First-principles data

A neutral Pd-on-Zr antisite in ZrPdAg in P63/mmc (36-atom cell) was studied in mBEEF, where its mean density of states in a window of roughly ±0.4 eV centred on EF equals 0.660 states/eV per atom.
Within r²SCAN-L, NbFe4Pd in F-43m is found to have a mean density of states in a window of roughly ±0.4 eV centred on EF of 0.864 states/eV per atom, a spin polarization around the Fermi energy of -36.05 % and a max. atomic spin moment ms of 2.273 μ_B.
Within hybrid DFT (HSE06), Ta2FeB2 in P4/mbm is found to have a mean density of states in a window of roughly ±0.4 eV centred on EF of 0.214 states/eV per atom, a spin polarization around the Fermi energy of -7.52 % and a max. atomic spin moment ms of 2.720 μ_B.
Within DFT (r2SCAN), the Ag_Pt defect (next to 1 Au, 10 Pt and 1 Sn) in Pt4AuSn in P2_1/m (site fraction 1/16) is found to have a mean density of states in a window of roughly ±0.4 eV centred on EF of 0.451 states/eV per atom.
La6Pd12PtZn4 in Amm2 (middle pair) was studied in HISS, where its mean density of states in a window of roughly ±0.4 eV centred on EF equals 0.313 states/eV per atom.
Within DFT (PBEsol), Ni7RhAl8 in Cmmm (mid pair) is found to have a mean density of states in a window of roughly ±0.4 eV centred on EF of 0.450 states/eV per atom and a binding energy Eb of the defect pair (negative for attraction) of 0.005 eV.
The In_Pu (q = 0) defect in PuIn3 in Pm-3m (supercell of 32 atoms) was studied in DFT (LDA), where its mean density of states in a window of roughly ±0.4 eV centred on EF equals 1.554 states/eV per atom, its spin polarization around the Fermi energy equals 3.62 %, its net spin magnetic moment per cell equals 4.933 μ_B and its max. atomic spin moment ms equals 5.213 μ_B.
The Au_Ni defect (site 5 of 5) in Co2Pd7Ni5 in P3m1 (x_Au = 20%) was studied in hybrid DFT (HSE06), where its mean density of states in a window of roughly ±0.4 eV centred on EF equals 0.479 states/eV per atom, its spin polarization around the Fermi energy equals -45.86 %, its net spin magnetic moment per cell equals 10.53 μ_B and its max. atomic spin moment ms equals 2.277 μ_B.
Within r²SCAN+SOC, the Mg_In defect in Hf3Ti2In3 in P6_3/mcm (x_Mg = 8.33%) is found to have a mean density of states in a window of roughly ±0.4 eV centred on EF of 1.024 states/eV per atom.
The Ga_V (q = 0) defect (site 1 of 4) in V8GaC4 in P-1 (supercell of 26 atoms) was studied in DFT (LDA), where its mean density of states in a window of roughly ±0.4 eV centred on EF equals 0.685 states/eV per atom.
The Bi_Sb defect in A15 V3Sb in Pm-3n (site fraction 1/8) was studied in r²SCAN+D3(BJ)+SOC, where its mean density of states in a window of roughly ±0.4 eV centred on EF equals 0.660 states/eV per atom.
The Sr_Pt (q = 0) defect (site 1 of 3) in Sr2Pt4Zn3In in P-4m2 (supercell of 30 atoms) was studied in HISS, where its mean density of states in a window of roughly ±0.4 eV centred on EF equals 0.320 states/eV per atom.
Within vdW-DF-C09, LiZnSc4Ni2 in P4/mmm is found to have a mean density of states in a window of roughly ±0.4 eV centred on EF of 0.769 states/eV per atom.
MoSi3C4 in Pmm2 was studied in r²SCAN+SOC, where its mean density of states in a window of roughly ±0.4 eV centred on EF equals 0.268 states/eV per atom.
Within DFT (PBEsol), Ti4NbMo3C4 in R3m is found to have a mean density of states in a window of roughly ±0.4 eV centred on EF of 0.806 states/eV per atom.
Within BEEF-vdW, In4Ga3Te6Se in P-1 is found to have a mean density of states in a window of roughly ±0.4 eV centred on EF of 0.447 states/eV per atom.